Calculated properties

K2NiO2 (I4/mmm)
functional: HISS
net magnetic moment: 0.4 μB/atom

SrScAs (#129), (1 0 0) surface, 14.9 Å film
functional: r2SCAN
mean distance to the nearest neighbour: 2.892 Å
distance between the film's outermost nuclei: 13.30 Å
shortest distance between two atoms: 2.639 Å

Co3Pd4Ni (#187)
functional: EAM (force field)
bulk modulus: 175 GPa

MoCrAs4 (#8)
functional: rMS-RPBEl
remark: doubtful: it includes the strain energy of another functional's geometry
formation energy: -0.2 eV/atom

CaYAuGe (#216), (1 1 0) surface, 10.1 Å film
functional: HSE06
remark: doubtful: it includes the strain energy of another functional's geometry
surface energy: 0.8 J/m2

Ag2Cu (#164), silver-site nickel (site 2 of 3), 1 in 24
functional: r2SCAN
density of states within about 0.4 eV of the Fermi level: 0.295 states/eV per atom

NbPtSi (#62), (0 0 1) surface, 14.7 Å film
functional: r2SCAN
mean distance to the nearest neighbour: 2.493 Å
distance between the film's outermost nuclei: 13.31 Å
shortest distance between two atoms: 2.374 Å

NaBa2Ni3O6 (#69), neutral native sodium interstitial, 24-atom cell, from the pure elements
functional: PBEsol
formation energy: 0.6 eV

ordered BaRuAs0.5P0.5 (#74)
functional: PBEsol
theoretical band gap: 0.0 eV

MoPd6Al (#123)
functional: r2SCAN
density of states within about 0.4 eV of the Fermi level: 0.532 states/eV per atom
spin polarisation near the Fermi level: 40.73 %
largest spin moment on one atom: 1.062 μB

Ta3V (Fm-3m), (110) surface, 6.8 Å film
functional: LDA
surface energy: 2.9 J/m2

HfB2 (#164)
functional: MN15-L
density of states within about 0.4 eV of the Fermi level: 0.086 states/eV per atom

Cd2HgS2Te (Imm2), neutral S-on-Te antisite, 30-atom cell, from the pure elements
functional: SevenNet-0 (machine-learned potential)
formation energy: -0.1 eV

CaAg2GeS4 (I222), (100) surface, 16.9 Å film
functional: PBEsol
ionization energy: 5.1 eV

Ba3Ga2Ge2 (Immm)
functional: PET-OMat-S (machine-learned potential)
remark: without LO-TO splitting
highest zone-center phonon frequency: 215 cm-1

Tl2Pt2O7 (#227)
functional: HSE06
theoretical widest gap near the Fermi level: 1.969 eV
theoretical gap between filled and empty levels: 1.969 eV